Task: estimate the GGA-PBEsol result for trigonal NiIr2 in P-3m1 (remark: without LO-TO splitting).
Answer: top zone-centre optical mode 268 cm^-1